Computed values

Calculations on Sr2CPNIBr in Pm with DFT (r2SCAN) (remark: doubtful) yield a hole effective mass (harmonic mean over directions) of 1.581 m_0.
With DFT (LDA), we obtain for C12H28NiP2Se4 in P21/c (under 1.5 GPa) (remark: doubtful) a hole effective mass (harmonic mean over directions) of 8.218 m_0.